Calculated properties

1. C3Co3Cr4Sc2 (space group C2/c): DFT (r2SCAN) μ_0M_s 0.79 T, spin polarisation P(E_F) -3 %
2. BaF7VZn (space group P21/c): r²SCAN+U μ_0M_s 0.18 T
3. F6Hg3Mo (space group C2/m): r²SCAN+U+rVV10 μ_0M_s 0.071 T, spin polarisation P(E_F) 7 %
4. Mn3F8·12H2O (space group P-1): r²SCAN+U+rVV10 μ_0M_s 0.37 T
5. CoPt2 (space group I4/mmm): DFT (r2SCAN) μ_0M_s 0.76 T, spin polarisation P(E_F) -46 %
6. AlRu2W (space group Fm-3m): DFT (r2SCAN) μ_0M_s 0.11 T, spin polarisation P(E_F) 70 %
7. IrLuO6Ra2 (space group Fm-3m): DFT (r2SCAN) μ_0M_s 0.16 T, spin polarisation P(E_F) -100 %
8. Co2MnTe6 (space group C2/m): r²SCAN+rVV10 μ_0M_s 0.15 T, spin polarisation P(E_F) 9 %